Computed values

## tetragonal CoMgSi (P4/nmm)
r2SCAN results
elastic constant (C11): 215 GPa
elastic constant (C12): 73.4 GPa
elastic constant (C13): 65.7 GPa
elastic constant (C33): 177 GPa
elastic constant (C44): 52.0 GPa
elastic constant (C66): 104 GPa

## C16H16N2O10Zn (P1)
r2SCAN+rVV10 results
calculated band gap: 2.89 eV

## SrPdGe (P21/c)
r2SCAN results
interband ε2 (3 eV): 8.6
interband ε2 (5 eV): 4.9

## Tl2SrSe2 (R-3m)
r2SCAN+rVV10 results
electron mass (in the ab plane): 0.48 m_e
electron mass (along c): 0.45 m_e

## tetragonal ordered Sc3In0.5Ga0.5 (P4/mmm)
r2SCAN results
quadrupole coupling size (Ga): 1.98 MHz
highest NQR line (Ga): 0.990 MHz

## tetragonal Mn2NdSi2 (I4/mmm)
r2SCAN results
net moment without 4f moments: 0.00 μB per formula unit

## tetragonal Sn2ZnLa5 (I4/mcm)
r2SCAN results
shear modulus: 16.3 GPa
Young's modulus: 43.2 GPa
Poisson ratio: 0.32
density: 6.57 g/cm³
hydrostatic bulk modulus: 38.6 GPa
universal anisotropy index: 3.7

## triclinic C19H13BrO (P-1)
r2SCAN+rVV10 results
hole mass (at 17° from b): 4.1 m_e
hole mass (at 17° from a): 11 m_e

## rhombohedral Mo3C2 (R-3c)
r2SCAN results
permittivity at 633 nm (ε1): -2.0
permittivity at 633 nm (ε2): 28

## rhombohedral Zr4ScS8 (R-3m)
r2SCAN results
calculated band gap: 0.00 eV

## tetragonal SnCrPtO6 (P4_2nm)
r2SCAN results
hole mass (in the ab plane): 2.1 m_e
hole mass (along c): 2.7 m_e

## tetragonal MoTa2Ti (P4/mmm)
r2SCAN results
volume: 17.1 Å³ per atom